DFT results

1. Ra₂ScSbO₆ (No. 225): revTPSS (remark: doubtful) electron effective mass m* 0.61 mₑ
2. PtAuAg₂(11-20) (No. 187), 7.0 Å thick layer: MS-PBEl (remark: doubtful: it includes the strain energy of another functional's geometry) surface energy 1.22 J/m^2